Calculated properties

Calculations on tricarbonyl(trimethylenemethane)ruthenium adsorbed on a full inhibitor layer of benzotriazole (bound by benzotriazole → C6H5N3*; 1.9 per nm²), less one molecule per cell, on bare Ru(0001) (1.57 nm² cell) with optB88-vdW//r²SCAN+rVV10 (remark: not checked against measurements) yield an E_ads of the molecule (negative = bound) of -2.83 eV.
With transition-state theory on r²SCAN+rVV10, we obtain for the reaction SiCl4(g) → SiCl3* + Cl* (dissociative adsorption; the two halves go to the two atoms of one dimer) at whichever two nearby dimer atoms give the lowest path (bare Si and bare Si) on clean Si(001)-2×1 (2.36 nm² cell) (remark: this method missed its lab check on barriers) a common logarithm of the barrier-crossing frequency per free site, in s⁻¹, from the gas at 1 Torr and 400 °C of 1.8, a common logarithm of the barrier-crossing frequency per free site, in s⁻¹, from the gas at 1 Torr and 600 °C of 1.8, a common logarithm of the barrier-crossing frequency per free site, in s⁻¹, from the gas at 1 Torr and 800 °C of 1.8, a common logarithm of the barrier-crossing frequency per free site, in s⁻¹, from the gas at 1 Torr and 1000 °C of 1.9, a base-10 logarithm of the rate constant (s⁻¹) at 400 °C, with the adsorbed state as the initial state of 9.8 and a base-10 logarithm of the rate constant (s⁻¹) at 600 °C, with the adsorbed state as the initial state of 10.3.
Calculations on a free-standing (110) slab, 1.78 nm thick, of molybdenum (Mo) (Im-3m) (8 monolayers) with RPBE on rescaled r²SCAN geometries yield a g(EF), electronic density of states per atom at the Fermi level of 0.740 states/(eV atom).
Calculations on CH3C(CH2)NH2 adsorbed on Ni/Si-terminated NiSi(111) with r²SCAN+rVV10//rev-vdW-DF2 (remark: the same calculation in rev-vdW-DF2 missed its lab check on binding energies) yield a harmonic free energy of adsorption at 10 Pa and 200 °C of -1.17 eV, a harmonic free energy of adsorption at 10 Pa and 300 °C of -0.87 eV and a harmonic free energy of adsorption at 10 Pa and 400 °C of -0.56 eV.
Calculations on tricarbonyl(1,3-cyclohexadiene)ruthenium adsorbed on a full inhibitor layer of butanal (bound by butanal → C4H8O*; 0.9 per nm²) on amorphous Si3N4 with 4.3 NH2 and 4.3 NH per nm² (1.16 nm² cell) with HSE06-D3(BJ)//r²SCAN+rVV10 (remark: not checked against measurements; one patch of a glass that a learned potential made; the slab has a lower form) yield an E_ads of the molecule (negative = bound) of -0.90 eV.
With HSE06 (partly with r²SCAN force constants) + T-matrix and Boltzmann transport, we obtain for interstitial H in wurtzite InN (P63mc) (charge +1, no free-carrier scattering, 1e20 defects/cm³, averaged over directions) (remark: the same calculation in r2SCAN missed its lab check on dopants that give free carriers; the defect's scattering is probably a little low; from a small supercell, whose images affect the defect strongly; rough, as an atom is too loosely held to be harmonic) a lattice thermal conductivity at 300 K with a boundary scattering length of 20 nm of 10.5 W/(m·K), a lattice thermal conductivity at 300 K with a boundary scattering length of 100 nm of 23.1 W/(m·K) and a lattice thermal conductivity at 300 K with a boundary scattering length of 1000 nm of 43.2 W/(m·K).
With RPBE on rescaled r²SCAN geometries, we obtain for a free-standing 2.26 nm thick (110) film of CuAl2 (I4/mcm) (21 atomic layers, both faces Al-terminated and cut 1.35 Å above the next Al layer, 300 K, current along [1-1-1]) (remark: not checked against measurements) a width-normalized ballistic conductance of 23.1 G₀/nm, a ballistic conductance per unit area of 0.776 ×10¹⁵ S/m², a ballistic conductance per unit area relative to bulk of 0.799 and a fraction of bulk conductivity at the same constant scattering time of 0.617.
Calculations on an Al atom (bonded to 3 O at 1.75 to 1.85 Å and 1 N at 1.88 Å; 3.6 Å from the defect's centre; 0.8 Å into the amorphous Al2O3 from the interface at the N face (000-1) of Al0.25Ga0.75N) at an O vacancy (charge 0; 2.9 Å into the amorphous Al2O3 from the interface at the N face (000-1) of Al0.25Ga0.75N) in a stack of Al0.25Ga0.75N(0001)–Al2O3 interface structure with hybrid DFT (HSE06) (remark: one small model of the interface; the glass has partly ordered) yield an IAO-derived net atomic charge q(Al) in the ground state of 1.26 e.
With HSE06-D3(BJ)//r²SCAN+rVV10, we obtain for the etch reaction HfF4(s) + H2(g) → HfHF3(g) + HF(g) of HfF4 in its bulk form (C2/c) (remark: only r2SCAN+rVV10 has a lab check's verdict) an overall ΔE per removed atom of 4.34 eV.
Calculations on the aqueous cleavage of the Ge-N bond of Ge(OH)3-NHGeH3 (a cluster model of germanium oxynitride) by acid hydrolysis with H3O⁺ (extra explicit waters: 3, etchant: 1 M, mechanism: associative) with ωB97M-V/SMD//B3LYP-D4 (remark: this method missed its lab check) yield an electronic energy change from the isolated reactants to the product complex of -118.8 kJ mol⁻¹.
Calculations on a freestanding Hf0.5Zr0.5O2 membrane with (011) faces and 8 cation layers, derived from the monoclinic P21/c polymorph (Hf/Zr alternating plane by plane, εxx = εyy = +3%, unpassivated) with r²SCAN+rVV10 (remark: not checked against measurements) yield an avg. O bond length (O CN = 2, lower-E_vac side) of 1.98 Å, an avg. O Bader charge (bound to 2 cations, lower-E_vac face) of -1.21 e, an avg. O bond length (O CN = 3, lower-E_vac side) of 2.14 Å and an avg. O Bader charge (bound to 3 cations, lower-E_vac face) of -1.33 e.
With r²SCAN+rVV10, we obtain for monoclinic (P21/c) Hf0.5Zr0.5O2 with Zn on 3.12% of the cation sites and compensating vacancies on 1.56% of the O sites (stress-free, one quasi-random Zr16Hf15ZnO63 cell) (remark: not checked against measurements) an arithmetic mean of the Voigt and Reuss bulk moduli of 185 GPa and a G_VRH of 93 GPa.
Calculations on the ligand-exchange pathway from IrF6 + BH3 to IrHF5 + BH2F in the gas phase with CCSD(T)//ωB97X-D3(BJ) (remark: not checked against measurements; DFT didn't confirm the whole path; strong spin-orbit coupling is left out; its basis overbinds saddles with such heavy atoms, so the barrier is probably too low) yield a transition-state enthalpy at 298 K (relative to the separated reactants, quartet path, step 2 of 2) of -35.4 kJ/mol.
Calculations on a H_i-O_i pair in indium gallium zinc oxide (InGaZnO4) (P2/m) (Ga and Zn ordered in rows, charge -1, atom: Ga with 6 O at 1.92 to 2.11 Å, 1.9 Å from the defect) with HSE06 ΔSCF on r²SCAN geometries (remark: such values missed their lab check, which had only other elements) yield a Ga 2p core-level binding energy shift from the defect-free crystal of -0.69 eV.
With LAK on r²SCAN geometries, we obtain for an O atom (bonded to 3 In and 1 Ga; 3.91 Å from the defect) at an O vacancy (charge +2; the missing O was bonded to 4 In; nearest metals In at 2.3 Å, In at 2.3 Å, In at 2.5 Å, In at 3.0 Å and In at 3.2 Å) in a-In-Ga-O (cation ratio In:Ga = 3:1) (remark: such values missed their lab check; a learned potential made the glass; includes a lasting rearrangement of the glass) a ¹⁷O quadrupole coupling constant (C_Q) of 2.22 MHz.
With HSE06 on r²SCAN geometries, we obtain for an O atom (of a hydroxyl; neighbours In at 2.08 Å (which has 6 O), In at 2.18 Å (5 O); H at 0.995 Å; 1.0 Å from the defect) at interstitial H (charge -1; as a hydroxyl; nearest metals In at 2.5 Å, Ga at 2.5 Å, In at 2.6 Å, In at 2.6 Å and In at 2.9 Å) in a-In-Ga-O (cation ratio In:Ga = 2:1) (remark: such values missed their lab check; a learned potential made the glass; it may ionize in a larger cell; metals trap two of the electrons, and in HSE06 such forms are almost never as stable as charge +1; includes a lasting rearrangement of the glass) a ¹⁷O quadrupole coupling constant (C_Q) of -4.10 MHz and an asymmetry parameter η of the electric field gradient tensor of 0.78.
Calculations on one adsorbed Cu atom at a B-type step (triangular microfacet) of Cu(111) with an alternating Cu–Mn step edge with transition-state theory on RPBE with PBEsol's prefactor (remark: the same calculation in r2SCAN+rVV10 missed its lab check on barriers; the added element's arrangement is assumed; only a scale, as the barrier is under 3 kT) yield an intralayer hop rate per path on the terrace, 100 °C of 1.4e+11 s⁻¹, an intralayer hop rate per path on the terrace, 250 °C of 2.9e+11 s⁻¹ and an intralayer hop rate per path on the terrace, 400 °C of 4.4e+11 s⁻¹.
With LAK + a wind-force scattering model, we obtain for the jump of one host Al atom into a neighboring Al vacancy in Al3Hf (I4/mmm) (2.96 Å jump with fractional vector 0, -0.5, 0.25, from the 2b Al site to the 4d Al site, D022 structure) (remark: the same calculation in r2SCAN missed its lab check; the scattering model may not suit this case; its sign is often wrong in transition metals) a K (= Z*w·ρ, j ∥ jump direction, negative along the electron flow) of -289 μΩ-cm.
With ωB97M-V//ωB97X-D3(BJ), we obtain for the ionizing collision of an electron with a free ZnHF molecule producing ZnH + F⁺ + 2e (remark: not checked against measurements) a 0 K thermochemical threshold energy of 22.91 eV.
With B2GP-PLYP-D3(BJ)//ωB97X-D3(BJ), we obtain for dissociative ionization of gaseous SeCl(NH2) by electron impact to give SeCl + NH2⁺ + 2 e⁻ (remark: not checked against measurements) a 0 K thermochemical threshold energy of 13.63 eV.
With transition-state theory on optB88-vdW//r²SCAN+rVV10, we obtain for the reaction RuO4 → RuO3* + O* at a full inhibitor layer of N,N-dimethylaniline (bound by PhNMe2 → C8H10N* + ½ H2; 2.2 per nm²), less one molecule per cell, on clean TiN(100) surface (1.78 nm² supercell, gas pressure 10 Pa) (remark: not checked against measurements; from a constrained structure, not a true saddle; its electronic state is in doubt; with estimated vibrations) a log10 of the reactive sticking probability at 250 °C of 0.0.
Calculations on inward diffusion of H at the Si-terminated tetragonal WSi2(112) surface (the most weakly bound atom of an adsorbed layer of 9.7 H atoms/nm² (8 per cell), with the others left on the surface, from its most stable site up to 2.15 Å deep to that 2.15 to 4.3 Å deep) with r²SCAN+rVV10 on rescaled rev-vdW-DF2 geometries (remark: not checked against measurements) yield an effective barrier for the overall process, ZPE not included of 0.29 eV.
Calculations on Sr2Pt2In (C2/c) (r2SCAN-optimized geometry with lattice parameters b < c < a) with DFT (r2SCAN) yield an average Fermi velocity of 4.45 ×10⁵ m/s.
With B2GP-PLYP-D3(BJ)//ωB97X-D3(BJ), we obtain for H⁻ production by DEA to gas-phase HCS with CS as the neutral fragment (remark: not checked against measurements) a 0 K thermochemical threshold energy of 1.66 eV.
With binary-encounter-Bethe (BEB) theory on Hartree-Fock orbitals with an ωB97M-V threshold, we obtain for gaseous ScO(OH) (name: hydroxooxoscandium) (remark: not checked against measurements; Hartree-Fock's electronic state may differ from DFT's) a k_ion (Maxwellian electrons, kBT = 2 eV) of 3e-16 m³/s, a k_ion (Maxwellian electrons, kBT = 3 eV) of 2.2e-15 m³/s, a k_ion (Maxwellian electrons, kBT = 5 eV) of 1.2e-14 m³/s and a k_ion (Maxwellian electrons, kBT = 10 eV) of 5.7e-14 m³/s.
Calculations on S_O in rutile germanium oxide (P42/mnm) (neutral charge state) with DFT (r2SCAN) yield a nearest-neighbor S–Ge distance (3 Ge atoms) of 2.13 Å and a S–Ge stretching force constant for the 3 nearest Ge neighbors of 16.8 eV/Å².
With DD-RSH-CAM, we obtain for Cd_Sn in tetragonal rutile tin(IV) oxide (remark: a charge may not be stable) a ZPL of the conduction-band-to-defect transition (initial charge state -1) of 2.23 eV, a relaxation energy E_rel (electron capture, initial charge -1) of 0.71 eV, a mean phonon energy ħω for electron capture at q = -1 of 67 meV, a lower-bound estimate of the Huang–Rhys parameter S for electron trapping in charge state -1 of 10.6, a classical electron capture barrier ΔEb (initial charge -1) of 0.82 eV and an emission maximum assuming radiative electron capture by a center of charge -1 of 1.52 eV.
With DFT (r2SCAN), we obtain for an In atom (bonded to 5 O; 3.75 Å from the defect) at an O vacancy holding one H (charge +1; as H on metal; the missing O was bonded to 2 In and 2 Ga; nearest metals In at 2.2 Å, Ga at 2.4 Å, Ga at 2.4 Å, In at 2.8 Å and Ga at 3.4 Å) in a-In-Ga-O (cation ratio In:Ga = 1:1) (remark: such values missed their lab check, which had only other elements; a learned potential made the glass; the sign means little, as η is near 1) a quadrupole coupling constant C_Q of ¹¹⁵In of -272 MHz and an asymmetry parameter η of the electric field gradient tensor of 0.90.
Calculations on the gas-phase reaction MoOI2 → MoOI + I with ωB97M-V//PBE0-D3(BJ) (remark: not checked against measurements) yield a 298 K enthalpy of reaction of 289.5 kJ mol⁻¹.
Calculations on gaseous Rh(OAc)3⁻ (anion of: tris(acetato)rhodium) with ωB97M-V//ωB97X-D3(BJ) yield a ground-state 2S + 1 value of 2.
Calculations on one Ar atom in Si4O5N2 with an amorphous structure with r²SCAN on r²SCAN+rVV10 geometries (remark: not checked against measurements; a learned potential made the glass) yield a solution energy E_sol at the lowest-energy site (gas-phase reference, negative = bound, median over 5 simulation cells) of 0.15 eV.
Calculations on the gas-phase reaction Si(nPr)(OMe)3 + H2O → Si(nPr)(OH)(OMe)2 + MeOH with CCSD(T)//PBE0-D3(BJ) (remark: not checked against measurements; the barrier from the reactants' complex may be much higher) yield a one-step enthalpic barrier at 298 K, measured from the isolated reactants of 98.5 kJ mol⁻¹.